Calculated properties

Q: What does LDA give for 1T-hafnium(IV) sulfide [P-3m1, trigonal]?
A: The volume per atom is 20.7 A^3/atom.

Task: estimate the PET-OMAD-S (machine-learned potential) result for Ti2NF2Cl [Pmmm, orthorhombic] (-2% uniaxial strain along [010]).
Answer: volume per atom 13.0 A^3/atom

Q: What does PBE give for Ca2Ag3Ga3 [Pm] (-1.5% biaxial strain in the (010) plane)?
A: The volume per atom is 21.1 A^3/atom.

Q: What does PET-OMat-S (machine-learned potential) give for LiSbS2 [Pmmm] (at 8 GPa)?
A: The volume per atom is 19.8 A^3/atom.